Computed values

one N atom replacing one O atom in amorphous Ga-Zn oxide (Ga:Zn atomic ratio 5:1), O site, d(Ga–O) = 1.85, 1.85, 1.89 Å in the defect-free cell; DD-PBE0 (remark: a learned potential made the glass; not checked against measurements, and a related check on crystals missed; a single hole may be bound too weakly; one site in one model); (0/+) thermodynamic transition level below the conduction band edge: 1.19 eV; (−/0) thermodynamic transition level below the conduction band edge: 2.31 eV; (0/+) thermodynamic transition level above the valence band edge: 3.62 eV; (−/0) thermodynamic transition level above the valence band edge: 2.50 eV
gaseous WF5Cl⁺, doublet, cation of: chloropentafluorotungsten; ωB97X-D3(BJ); ∠(F–W–F)_max: 167 degrees
one N atom replacing one O atom in amorphous In-Ga oxide (In:Ga atomic ratio 1:5), O site, d(Ga–O) = 1.83, 1.95, 1.95 Å in the defect-free cell, EF = E_CBM, chemical potentials from ½N2 and ½O2; DD-PBE0 (remark: a learned potential made the glass; not checked against measurements, and a related check on crystals missed; a single hole may be bound too weakly; one site in one model); charged-state formation energy (q = 0): 4.56 eV
cubic diamond (carbon), germanium-vacancy complex, net magnetization 1 μB (q = -1), 0 μB (q = -2); DD-r2SCAN; mass-weighted lattice relaxation ΔQ between the -1 and -2 charge states: 0.22 amu^½ Å; max. atomic displacement, -1/-2: 0.02 Å
alpha-alumina in R-3c, complex formed by gallium replacing aluminum and a hydrogen interstitial, charge -1, atom: Al with 1 H at 1.75 Å and 6 O at 1.87 to 2.09 Å, 1.8 Å from the defect; PBEsol ΔSCF on r2SCAN geometries (remark: such values missed their lab check, which had only other elements); ΔEB(Al 2p) relative to the perfect crystal: -0.36 eV
MoSi2, step along [1-11] on the (110) surface, C11b structure, unreconstructed, one layer high, from the vicinal (4 3 -1) surface with terraces 13.7 Å wide, lowest-energy edge termination in PBEsol at midway chemical potentials, whose least coordinated atom is Si with 5 neighbours, stoichiometric, for the Mo atom with 9 neighbours within 3.13 Å; GGA-PBEsol; outward displacement from the bulk position normal to the vicinal surface: 0.00 Å; mean bond strain with respect to the bulk crystal: -0.2 %; εd − EF (occupied states only): -2.60 eV
free-standing (001)-cut membrane of rutile-structured TiO2 (P42/mnm) comprising 3 cationic layers, bare surfaces, constrained to its original symmetry; r2SCAN+rVV10 (remark: not checked against measurements; keeps its phase only while its symmetry is held; the k-mesh can miss a band edge); IP (average of both sides): 5.68 eV; depth of the conduction band minimum below the vacuum level, averaged over both faces: 3.90 eV; calculated bandgap energy (counting any surface states): 1.8 eV
Ca-Si co-doped wurtzite AlN with 8.33% Ca and 8.33% Si on the cation sites, (0001)-oriented film at -2% biaxial strain, single Al40Ca4Si4N48 special quasirandom structure; GGA-PBEsol (remark: the same calculation in r2SCAN+rVV10 missed its lab check); kt2 (electromechanical coupling): 4.2 %
bare Al(111) surface, surface Al atom (bonded to 6 Al, and to N of the adsorbate; 0.6 Å above the adsorbate-free surface's top heavy atom; one of 2 alike) beside intact adsorbed Hf(NMe2)4, adsorbed at an areal density of 0.91/nm²; r2SCAN+rVV10; shortest Al-Al bond distance: 2.83 Å; upper end of the Al–Al bond-length range: 2.90 Å; d(Al–N_ads): 1.98 Å
Cl substituting for Si at the coincidence interface of C54 TiSi2(001) with Si-terminated 3C-SiC(111), interfacial area of 0.59 nm² per solute, 3:7 surface-cell matching, rotated 10.7°, strains of 1.6% and 1% applied to SiC, a the shortest and c the longest lattice axis; r²SCAN (remark: not checked against measurements; an idealized interface, with no sites tried inside the SiC; includes a transfer of charge that parted faces wouldn't have); bulk-to-surface segregation energy (substitutional in TiSi2 to the SiC fracture face, negative when the surface is preferred): -3.31 eV
Co-for-S substitution in a freestanding 2H-phase WS2 monolayer; HSE (remark: such values missed their lab check); (0/+) thermodynamic transition level above the valence band edge: 0.74 eV; (0/+) thermodynamic transition level below the conduction band edge: 1.62 eV; vacuum-aligned ε(+1/0): -5.37 eV; (−/0) thermodynamic transition level above the valence band edge: 2.08 eV; (−/0) thermodynamic transition level below the conduction band edge: 0.28 eV; vacuum-aligned ε(0/-1): -4.03 eV
single W adatom on the Ta(110) surface whose outermost layer is one-quarter Si; RPBE (remark: the same calculation in r2SCAN+rVV10 missed its lab check on metal adatoms; the adatom is metastable, as it's lower once it enters or rearranges the surface; the added element's arrangement is assumed); ΔE_ads from the free atom (negative = exothermic): -6.373 eV
polar orthorhombic Pca2₁ Hf0.5Zr0.5O2 with Si on an Hf site paired with a vacant O site at the 180° domain wall on (010), tetragonal pattern maintained, in-register polar layers, cation planes alternating along the c axis, defect charge 0, sites (0, 0, 0) and (0.25, -0.25, 0.25) in nonpolar parent coordinates, O site with CN = 3, DW area per defect 53 Å²; r2SCAN+rVV10 (remark: not checked against measurements; the defect partly reverses its neighbours; the wall slides freely from some places); energy of attraction between the defect and the domain wall (negative if they repel): 0.765 eV
gas-phase reaction Si(CH3)3(N(C(CH3)(NCH3))(CH3)) → Si(CH3)3(NC(CH3)(NCH3)) + CH3; a collision-limit estimate on r2SCAN-D4//PBE0-D3(BJ) with Lindemann falloff (remark: not checked against measurements; a species has a lower, rearranged form); decadic logarithm of the maximum rate coefficient in s⁻¹ at 300 °C in 100 Pa of N2: -7.3
InGaZnO4 quenched into the amorphous state at 270 K ps⁻¹, O atom (bonded to 1 Ga and 2 Zn; 1.99 Å from the defect) at an O vacancy holding two H (charge +2; as one H on metal and a hydroxyl; the missing O was bonded to 2 In, 1 Ga and 1 Zn; nearest metals Ga at 1.7 Å, Zn at 2.2 Å, In at 2.3 Å, In at 2.3 Å and In at 3.7 Å); r²SCAN (remark: not checked against measurements; a learned potential made the glass; without the cell's charged background, about 0.2 eV higher per unit of positive charge; with the core hole its sign may differ); initial-state O 1s core-level shift (CLS) from the mean O binding energy in the defect-free film: 0.19 eV; change in the atom's initial-state O 1s binding energy on introducing the defect: 0.35 eV
pseudomorphic Ru on Pd(110); rev-vdW-DF2 (remark: the same calculation in r2SCAN+rVV10 missed its lab check on wetting); layer 1 addition energy per atom, relative to the equilibrium bulk metal (negative: wets): 1.23 eV; energy per atom to add ML 2, referenced to strain-free bulk metal: -0.02 eV; energy per atom to add ML 3, referenced to strain-free bulk metal: 0.16 eV; change in surface energy on adding the first monolayer, relative to the bulk metal: 1.82 J m-2; Eb(1 ML) = (E_slab + N E_atom − EML/slab)/N: 5.93 eV; energy per atom to bury the first monolayer beneath the top substrate layer: -0.58 eV
aqueous equilibrium [SiO(OH)3]⁻ + HF ⇌ [SiF(OH)4]⁻; PBE0-D3(BJ)/SMD//B3LYP-D4 with no outer waters (remark: not checked against measurements, and ωB97M-V/SMD's mean absolute error on binding constants is 8.1 log units); decimal logarithm of the equilibrium constant K at 25 °C: 8.8
Si(111), with one CH3 on each top Si atom, recoil ejection of CH3 from the surface, one run with CH3 recoiling as a unit at an initial 3.687 eV along the outward normal, bound to the surface by 1 C–Si bond, its C starting 0.40 Å below the uppermost atom, 1.15 nm² supercell at 0 K; r2SCAN molecular dynamics; maximum retarding force on the recoiling CH3 fragment: 2.70 eV/Å; Δz(CH3) at peak force: 0.530 Å; ejection angle from the surface normal as the CH3 clears the surface: 1 degrees; in-plane translational energy of CH3 on leaving the surface: 0.00 eV; rovibrational kinetic energy of CH3 as it clears the surface: 0.00 eV; kinetic energy in the slab upon escape of the CH3 species: 0.19 eV
the gas-phase dissociation GaH3(OMe2) → GaH3 + Me2O; PBE0-D3(BJ)//ωB97X-D3(BJ) (remark: not checked against measurements); bond dissociation energy D_0: 0.61 eV
alpha-quartz silica, complex formed by zirconium replacing silicon and a hydrogen interstitial, charge -1, atom: Zr with 1 H at 1.92 Å and 4 O at 1.96 to 2.00 Å, part of the defect; r2SCAN ΔSCF (remark: such values missed their lab check, which had only other elements); Zr 3d binding energy minus that of zirconium substituting for silicon in charge state 0: -1.73 eV; initial-state contribution to the Zr 3d core-level shift relative to substitutional Zr on the Si site in charge state 0: -1.50 eV; final-state contribution to the Zr 3d core-level shift relative to Zr on the Si site in charge state 0: -0.23 eV
pristine Ru(0001), reaction HCOOH → CHO2* + H* (by C-H scission), 1.01 nm² periodic slab model; r2SCAN+rVV10 (remark: the saddle may be that of another motion); q_Bader of the reacting Ru atom at the transition state: -0.03 e; q_Bader of the reacting C atom at the transition state: 1.05 e; q_Bader of the reacting H atom at the transition state: 0.09 e
beta-silicon nitride, magnesium replacing silicon, net magnetization 2 μB (q = 0), 1 μB (q = -1); r²SCAN (remark: depends on the cell's size; such values missed their lab check); full width at half maximum of the emission band at 0 K for electron capture at charge 0: 0.42 eV
NO adsorbed on monolayer MoS2 (freestanding), 0.72 intact molecules per nm²; HSE06-D3//r2SCAN+rVV10 (remark: not checked against measurements); Ead (negative values indicate attraction to the surface): -0.14 eV
aqueous-phase Si–C scission by F⁻ in the Si(OH)3-CH2SiH3 cluster model of SiC or SiCO, no further explicit waters, etchant at 1 mol/L, associative path; r2SCAN-D4/SMD//B3LYP-D4 (remark: this method missed its lab check; with so few waters the separated reactants lie too high, so the etchant seems too reactive); free energy of the pre-reaction complex with respect to the isolated reactants at 25 °C: -44.8 kJ/mol; G(TS1) − G(separated reactants) for Si–F formation at 25 °C: -17.2 kJ/mol; Gibbs energy of the addition intermediate at 25 °C measured from the isolated reactants: -38.6 kJ/mol; relative free energy of TS2 at 25 °C (Si-C cleavage and H transfer, separated reactants taken as zero): 37.4 kJ/mol; G(product complex) − G(separated reactants) at 25 °C: -117.7 kJ/mol